Calculated properties

According to DD-PBE0 on HSE06 geometries, a niobium atom occupying a gallium lattice site in gallium(III) nitride (charge 0, spin 1, about C3v symmetry, nucleus: Ga with 4 N at 1.93 to 1.96 Å, 3.32 Å from the atom with the most spin, mean of 3 alike) has a ⁶⁹Ga quadrupole coupling constant of -5.04 MHz and a spin-up minus spin-down electron count in the atom's Voronoi cell of 0.013 electrons.